Simulation summary

Q: What does DFT (r2SCAN) give for BePt6Ir2Si3 (F-43m)?
A: The elastic shear modulus is 85 GPa and the E-modulus is 228 GPa.

Task: estimate the hybrid DFT (HSE06) result for Ba7ThB6O18 (R-3).
Answer: computed band gap Eg 5.93 eV

Q: What does Boltzmann equation in PET-MAD, on a structure that the potential relaxed and DFT didn't give for ScLiS2 (R-3m) (temperature: 300, grain: 20)?
A: The MLIP-BTE ⟨κ_lat⟩ at 300 K is 5.54 W/(m·K), the lattice thermal conductivity (LTC) along the highest-LTC direction, MLFF-based BTE, 300 K is 7.18 W/(m·K), the lowest directional lattice thermal conductivity at 300 K from the Boltzmann transport equation with a machine-learning interatomic potential is 2.25 W/(m·K), the lattice thermal conductivity anisotropy ratio κ_max/κ_min at 300 K (BTE, machine-learned potential) is 3.20, the Tr(κL)/3 of the isotope-pure crystal at 300 K from the phonon Boltzmann equation with an ML interatomic potential is 5.57 W/(m·K) and the MLIP-BTE average phonon linewidth normalized by frequency at 300 K is 3.80 %.

Task: estimate the DFT (r2SCAN) result for Au3Pd2 (Cmcm).
Answer: ΔEf -0.11 eV atom⁻¹

Task: estimate the r2SCANh result for CdK2GeSe2S2 (Fmm2).
Answer: ΔEf -1.01 eV atom⁻¹

Q: What does r2SCAN+U give for Zn2BeFeSi2O8 (R3) (remark: the magnetic order is undecided)?
A: The maximum atomic magnetic moment μ_max is 3.37 Bohr magnetons, the saturation magnetisation μ_0M_s is 0.10 T and the energy change from FM to the most stable non-FM ordering is 0.0 meV per magnetic atom.

Q: What does DFT (r2SCAN) give for Tb12P3Se10 (R3)?
A: The ρ_calc is 7.52 g cm⁻³, the ΔE vs. competing phases is -4 meV atom⁻¹ and the DOS(EF) is 0.35 per eV per atom.

Task: estimate the Boltzmann equation in PET-MAD, on a structure that the potential relaxed and DFT didn't result for CdS (F-43m) (temperature: 300, grain: 50).
Answer: relative weight of the Wigner coherence term in κ_lat at 300 K (BTE with an ML interatomic potential) 1.29 %, Γ_4ph/Γ_total of heat-carrying modes (300 K, BTE, ML potential) 41.5 %, mean free path above which phonons carry half of the heat at 300 K (Boltzmann transport, machine-learned potential) 177.5 nm, lattice contribution to the a-axis thermal conductivity at 300 K (MLFF + BTE) 14.20 W/(m·K), BTE-calculated LTC along the b axis at 300 K using a machine-learning force field (MLFF) 14.20 W/(m·K) and κL along c at 300 K (MLIP-BTE) 14.20 W/(m·K)
In the lab, CdS (greenockite, P63mc) shows a thermal conductivity of 14 W/(m K) (in the basal plane) and a thermal conductivity of 16 W/(m K) (along c).

Q: What does derived from AMSET without the carriers' screening of phonons (r2SCAN's bands fitted to HSE06's, with spin-orbit coupling), and from the phonons' Boltzmann equation (r2SCAN+rVV10) give for Bi2ZnK4 (R-3m) (temperature: 300)?
A: The ZT_max (p-type, T = 600 K, κph scaled from 300 K) is 0.25.

Q: What does hybrid DFT (HSE06) give for ordered Cs0.5Rb0.5Bi (P2_12_12_1) (temperature: 300)?
A: The HSE06 BTE lattice thermal conductivity κL in the best-conducting direction at 300 K is 0.28 W/(m·K), the orientation-averaged phonon thermal conductivity at 300 K excluding phonon-isotope scattering (BTE with the HSE06 hybrid functional) is 0.19 W/(m·K), the four-phonon scattering fraction for heat-carrying phonons at 300 K (BTE, HSE06) is 18.1 %, the Λ at κ_cum/κL = 0.5 (HSE06 phonon BTE, 300 K) is 6.7 nm, the HSE06 lattice thermal conductivity in the a direction at 300 K from the phonon BTE is 0.14 W/(m·K) and the b-axis lattice thermal conductivity at 300 K (HSE06, phonon BTE) is 0.28 W/(m·K).

Q: What does r2SCAN+rVV10 give for the ordered Mg0.5Zn0.5Sb2 (131) surface (F222) (remark: may be polar)?
A: The surface energy per unit area is 0.55 J m⁻².

Task: estimate the Boltzmann equation in r2SCAN result for GaAl3O6 (P-1).
Answer: off-diagonal share of the lattice thermal conductivity at 300 K from r2SCAN Boltzmann transport 2.59 %, max/min LTC anisotropy at 300 K (DFT-r2SCAN + BTE) 1.26, κ_lat along the lowest-conductivity axis (T = 300 K, BTE, r²SCAN) 19.35 W/(m·K), average phonon broadening relative to mode frequency at 300 K from the BTE with the r2SCAN functional 0.82 %, BTE-calculated mean phonon thermal conductivity κph at 300 K using the r²SCAN functional 22.18 W/(m·K) and r2SCAN orientationally averaged lattice thermal conductivity κ_lat for 20 nm grains at 300 K 6.7 W/(m·K)

Q: What does DFT (r2SCAN) give for SnCa5Si2O8I4 (P1)?
A: The elastic shear modulus is 17 GPa and the E-modulus is 44 GPa.

Q: What does a photodiode's simulation (drift-diffusion, with HSE06's gap and AMSET on r2SCAN's bands) give for SrGe2O5 (Pbam) (wavelength: 266, thickness: 1000, diameter: 30, bias: 2, gap: HSE06, bands: semilocal)?
A: The photodiode f_3dB is 10.20 GHz, the quantum efficiency at a wavelength of 266 nm is 94 %, the η × f_3dB is 9.56 GHz and the photocurrent density at saturation is 2001.2 A/cm².

Q: What does DFT (r2SCAN) give for NaAuO2 (C2/m)?
A: The cell volume per atom is 13.3 Å3/atom.

Task: estimate the DFT (r2SCAN) result for the W3Ge (111) surface (Pm-3n).
Answer: E_vac − EF 4.29 eV